Compound & Symmetry & System & Functional & Remark & Result \\
\hline
Pt$_{4}$NiAg & P4/mmm, #123 & no spin & AM05 & doubtful: it includes the strain energy of another functional's geometry & ΔE relative to the ferromagnetic (FM) start 9.94 meV per Ni atom \\
NbMo$_{3}$S$_{4}$Se$_{4}$ & P$\bar{6}$m2, #187 & - & rev-vdW-DF2 & - & formation energy from the elements -0.88 eV atom⁻¹ \\
WMoSSe3 & Pm & -0.8% uniaxial strain along [010] & r2SCAN+D3(BJ) & - & first-shell Mo bond distance (max.) 2.540 Å; mean lateral strain ε$_{lat}$ 0.169 % \\
GaAl$_{5}$B$_{2}$N$_{8}$ & P3m1, #156 & - & GGA-PBEsol & - & formation energy from the elements -1.12 eV atom⁻¹ \\
Ni$_{12}$AlP$_{3}$ & P4/mmm, #123 & -1.6% biaxial strain in the (100) plane & HSE06 & - & density of states within about 0.4 eV of the Fermi energy 0.390 states/eV per atom; elastic strain energy 5.660 meV per atom; average in-plane normal stress (+ tensile, − compressive) -5.507 GPa \\
RaSiCl$_{6}$ & R$\bar{3}$, #148 & - & GGA-PBEsol & - & effective mass of electrons 0.62 m₀ \\
MgHg$_{6}$Se$_{5}$Te$_{2}$ & R3m, #160 & - & r²SCAN & - & calculated energy band gap 0.00 eV \\
CdZnPbSe4 & I-4 & on the lattice of CdZnSnSe4 & TPSS & - & effective mass of electrons 0.08 m₀ \\
GaAlNSb & Pmc21 & - & PET-OMat-S (machine-learned potential) & - & bulk modulus K 76 GPa \\
Ag$_{3}$TlTiS$_{4}$ & P$\bar{4}$3m, #215 & - & BEEF-vdW & without LO-TO splitting & top zone-centre optical mode 372 cm^-1 \\
SiSSe & Ima2 & - & PBEsol+D3 & - & calculated E$_{g}$^dir 2.195 eV \\
ZrIr$_{7}$ & Fm$\bar{3}$m, #225 & -1% uniaxial strain along [110] & r²SCAN & - & density ρ 20.16 g/cm^3; mean nearest-neighbour distance 2.733 Å; shortest Zr–neighbor distance in the first coordination shell 2.733 Å; first-shell Zr bond distance (max.) 2.763 Å; mean lateral strain ε$_{lat}$ 0.239 % \\
C$_{16}$H$_{24}$Cl$_{2}$N$_{2}$O$_{4}$ & P$\bar{1}$, #2 & +2% biaxial strain in the (001) plane & HSE06+D3 & - & calculated energy band gap 2.59 eV \\
Hf$_{2}$Zn$_{3}$Si & Fmmm, #69 & - & HISS & - & density of states within about 0.4 eV of the Fermi energy 0.236 states/eV per atom \\
Ag$_{2}$HgSnS$_{2}$Te$_{2}$ & Fmm2, #42 & - & LDA & doubtful: it includes the strain energy of another functional's geometry & formation energy from the elements -0.15 eV atom⁻¹ \\
Al$_{2}$S$_{3}$ & I4$_{1}$md, #109 & on the lattice of Al2Se3 & GGA-PBEsol & - & effective mass of electrons 0.33 m₀ \\